crystal & space group & system & functional & remark & result \\
\hline
non-crystalline InGaZnO$_{4}$ formed by cooling at 270 kelvin per picosecond & - & Zn atom (bonded to 4 O; 3.50 Å from the defect) at an O vacancy holding one H (charge +1; as H on metal; the missing O was bonded to 2 In and 1 Zn; nearest metals Zn at 1.9 Å, In at 2.1 Å, In at 2.3 Å, Ga at 3.2 Å and Ga at 3.3 Å) & LAK on r²SCAN geometries & such values missed their lab check; a learned potential made the glass & C_Q(⁶⁷Zn) 31.9 MHz \\
adsorbate-free Si(001)-2×1 with SB steps in the rebonded configuration & - & reaction SiH4(g) → SiH3* + H* (dissociative adsorption) at two neighbouring rebonded atoms at a step's foot (bare Si and bare Si), lateral cell area of 4.73 nm² & rev-vdW-DF2//r²SCAN+rVV10 & r2SCAN+rVV10 missed its lab check on barriers; a structure isn't fully relaxed; its electronic state is in doubt; the steps were kept buckled, though a level form with spins is lower in some methods & reverse barrier 1.92 eV \\
Na single atom on pristine 1T-phase HfS$_{2}$ monolayer, free-standing & - & - & r²SCAN+rVV10 & this method missed its lab check; may not be converged & E$_{TS}$ − E$_{free}$ atom for penetration through the sheet 2.86 eV; saddle-point energy for Na permeation through the sheet, relative to bulk Na 4.00 eV \\
amorphous oxide with a metal composition of In:Ga:Zn = 4:1:1 & - & In atom (bonded to 6 O; 2.59 Å from the defect) at interstitial H (charge -1; as a hydroxyl; nearest metals In at 2.6 Å, In at 2.6 Å, Zn at 2.7 Å, In at 2.8 Å and In at 2.8 Å) & HSE06 on r²SCAN geometries & such values missed their lab check, which had only other elements; a learned potential made the glass; metals trap two of the electrons, and in HSE06 such forms are almost never as stable as charge +1 & ¹¹⁵In NQCC (C_Q) 169 MHz \\
gas-phase reaction GaCl(NMe2)2 → GaCl(NMe2) + NMe2 & - & - & a collision-limit estimate on ωB97M(2)//PBE0-D3(BJ) & not checked against measurements & upper bound on log10(k∞/s⁻¹) at 200 °C -14.6; upper bound on log10(k∞/s⁻¹) at 300 °C -8.6; upper bound on log10(k∞/s⁻¹) at 400 °C -4.4 \\
bare bixbyite Y2O3(111) & - & reaction Y* + 3 HCl(g) + PMe3(g) → Y vacancy holding 3 H + YCl3(PMe3)(g) at a top Y atom (originally bonded to 5 O), 1.94 nm² cell & HSE06-D3(BJ)//r²SCAN+rVV10 & not checked against measurements & overall energy of reaction per atom etched -1.73 eV \\
Ge(111) with a monolayer of H (one on each outermost Ge atom) & - & etch step (*Ge)3Ge(OH) + HF(g) → (*Ge)2GeF(OH) + *GeH (HF breaking the Ge-Ge back bond), 1.25 nm² slab model & transition-state theory on HSE06-D3(BJ)//r²SCAN+rVV10 with a ωB97M-V cluster correction & r2SCAN+rVV10 missed its lab check on barriers & log10 k (k in s⁻¹, reaction from the adsorbed state, 25 °C) -25.1; log10 k (k in s⁻¹, reaction from the adsorbed state, 250 °C) -8.9; log10 k (k in s⁻¹, reaction from the adsorbed state, 600 °C) -0.2 \\
amorphous In-Ga oxide (In:Ga = 2:1) & - & O atom (bonded to 4 In at 2.08 to 2.55 Å), defect-free, quenched sample 1 & r²SCAN with semicore states & such values missed their lab check; a learned potential made the glass & ¹⁷O NMR quadrupolar coupling parameter C_Q -1.47 MHz \\
SiC (4H polytype, (0001) surface, one OH bound to each top Si) & - & reaction O-H* + SiMe3(NMe2) → O-SiMe3* + HNMe2 (SiMe3(NMe2) = (dimethylamino)trimethylsilane), lateral cell area 0.98 nm², under 10 Pa of gas & transition-state theory on ωB97M-V//r²SCAN+rVV10 & r2SCAN+rVV10 missed its lab check on sticking probabilities; a higher saddle may lie on the way; on the hexagonally stacked one of this polytype's two terraces & log10 of the net rate per site in s⁻¹ at 150 °C, ignoring competing reactions -18.3; log10 of the net rate per site in s⁻¹ at 250 °C, ignoring competing reactions -15.8; log10 of the net rate per site in s⁻¹ at 350 °C, ignoring competing reactions -14.1; log10 of the net rate per site in s⁻¹ at 450 °C, ignoring competing reactions -12.8 \\
gas-phase ion-pair formation e⁻ + TiCp(OH)3 → TiCp(OH)2⁺ + OH⁻ + e⁻ & - & - & ωB97M-V//ωB97X-D3(BJ) & not checked against measurements & thermodynamic energy threshold E$_{thr}$ at 0 K 8.99 eV \\
bare (110) face of tungsten & - & tricarbonyl(cycloheptatriene)molybdenum adsorbed on a full inhibitor layer of acetylacetone (enol) (bound by Hacac → C5H7O2* + ½ H2; 2.7 per nm²), slab cell with a surface area of 1.48 nm² & optB88-vdW//r²SCAN+rVV10 & not checked against measurements & adsorption energy for molecular (undissociated) adsorption, negative if favourable -0.75 eV \\
gas-phase reaction AsEtCl2 → AsCl2 + Et & - & - & r²SCAN-D4//PBE0-D3(BJ) & - & enthalpy of bond dissociation at 298 K 230.3 kJ mol⁻¹ \\
wurtzite Al$_{0.67}$Sc$_{0.33}$N alloyed with Mg and Ti at 8.33% and 8.33% of the cation sites, respectively & - & fully relaxed, single Al$_{24}$Sc$_{16}$Ti$_{4}$Mg$_{4}$N$_{48}$ SQS & r²SCAN+rVV10 & - & ECN of Al 3.9; average bond distance of Al to its bonded neighbors 1.906 Å; ECN of Sc 4.0; average bond distance of Sc to its bonded neighbors 2.082 Å; ECN of Ti 3.9; average bond distance of Ti to its bonded neighbors 1.935 Å \\
Al atom occupying an Zr site in amorphous Ni$_{50}$Zr$_{50}$ & - & averaged over the different sites & DFT-r2SCAN & this method missed its lab check; a learned potential made the glass; some hops differ from the host atom's; only 2 sites gave a value; sites were chosen for an easy hop of the host's atom & difference in vacancy-mediated diffusion activation energy from Zr self-diffusion, taken as barrier difference less vacancy binding energy 0.31 eV \\
gaseous Al(NH3)⁻ & - & triplet, in loosely held pieces, anion of: amminealuminium & ωB97M-V//ωB97X-D3(BJ) & the singlet is spin-contaminated, so the true gap is probably about twice this & ΔE$_{elec}$(singlet − triplet) 0.22 eV \\
Pt(111) slab, initially bare, with Br surface coverage of 5.0 atoms per square nanometre & - & A = 0.80 nm² per surface cell & rev-vdW-DF2//r²SCAN+rVV10 & r2SCAN+rVV10 missed its lab check on level shifts; r2SCAN+rVV10's magnetism here may be an artefact & φ 5.24 eV; modification-induced work function change, ΔΦ -0.68 eV \\
Ti$_{5}$Si$_{3}$ & P6$_{3}$/mcm, hexagonal & Cu interstitial defect & PBEsol on r²SCAN geometries & not checked against measurements & impurity formation energy of Cu with μ_Cu = E$_{bulk}$(Cu) 1.26 eV \\
methylated amorphous SiO2 (a model of SiOCH), with 2.8 Si-CH3 and 1.4 OH per nm² & - & reaction O-H* + SiHCl3 → O-SiCl3* + H2, 1.45 nm² cell, gas at 10 Pa & transition-state theory on ωB97M-V//r²SCAN+rVV10 & r2SCAN+rVV10 missed its lab check on sticking probabilities; one patch of a glass that a learned potential made; the slab may have a lower form; with estimated vibrations & log10(k/s⁻¹) from the adsorbed state at 250 °C -4.4 \\
β-Si$_{3}$N$_{4}$(0001) slab terminated by 6.0 OH and 6.0 NH per square nanometer of surface & - & Cl atom (in Cl3Hf; bonded to Hf; one of 3 alike) of the adsorbed product of the step O-H* + HfCl4 → O-HfCl3* + HCl, adsorption density 0.67 nm⁻² & r²SCAN ΔSCF on r²SCAN+rVV10 geometries & not checked against measurements; the surface is metastable, as it has a lower form; the product may have lower forms & Cl 2p3/2 binding energy shift relative to Cl bonded to Hf in gas-phase HfCl$_{4}$ -0.66 eV; Cl 2p3/2 initial-state shift vs. Hf-bound Cl in HfCl$_{4}$(g) 0.15 eV; screening contribution to the Cl 2p3/2 binding energy shift with respect to Cl bound to Hf in gaseous HfCl$_{4}$ -0.81 eV \\
gas-phase reaction Al(CH3)2Cp → Al(CH3)Cp + CH3 & - & - & rev-vdW-DF2//PBE0-D3(BJ) & not checked against measurements & enthalpy of reaction at 298 K 304.9 kJ mol⁻¹ \\
amorphous In-Zn-O with In:Zn = 2:1 & - & O atom (bonded to 3 In and 1 Zn; 3.03 Å from the defect) (the lower in shift of 2 such) at interstitial H (charge -1; as H on metal; nearest metals Zn at 1.7 Å, In at 1.8 Å, Zn at 3.0 Å, In at 3.2 Å and In at 3.3 Å) & DFT-r2SCAN & not checked against measurements; a learned potential made the glass; usually not the lowest form at this charge; without the cell's charged background, about 0.2 eV higher per unit of positive charge; with the core hole its sign may differ & O 1s binding energy shift in the initial-state approximation, relative to the O mean in the pristine film -0.34 eV; O 1s binding energy shift in the initial-state approximation, relative to the same atom without the defect -0.13 eV \\
Ca–Nb pair (neutral atoms, isolated) & - & lowest-energy state found, with respect to the isolated atoms & scalar-relativistic PBE0 & not checked against measurements & energy relative to the separated atoms at R = 0.6 Å 842.0 eV; energy relative to the separated atoms at R = 0.7 Å 513.0 eV; energy relative to the separated atoms at R = 0.8 Å 316.0 eV; energy relative to the separated atoms at R = 0.9 Å 195.0 eV; energy relative to the separated atoms at R = 1 Å 124.7 eV; energy relative to the separated atoms at R = 1.1 Å 81.27 eV \\
hexagonal La2O3 & P-3m1 & Re on La's site, in the growth that favours it most, with chemical potentials relative to the elements of 0 eV for Re and -4.58 eV for La & r²SCAN with HSE06 band edges & not checked against measurements & E$_{form}$ at the VBM (q = -2) 11.04 eV; E$_{form}$ at the VBM (q = -3) 15.87 eV; formation energy for E$_{F}$ in the middle of the band gap 2.26 eV \\
gaseous OCH3 & - & name: methoxy radical & binary-encounter-Bethe (BEB) theory on Hartree-Fock orbitals with an ωB97M-V threshold & not checked against measurements & electron-impact ionization rate constant (Maxwellian EEDF, T$_{e}$ = 2 eV) 3.8e-17 m³/s; electron-impact ionization rate constant (Maxwellian EEDF, T$_{e}$ = 3 eV) 4e-16 m³/s; electron-impact ionization rate constant (Maxwellian EEDF, T$_{e}$ = 5 eV) 3.4e-15 m³/s; electron-impact ionization rate constant (Maxwellian EEDF, T$_{e}$ = 10 eV) 2.2e-14 m³/s \\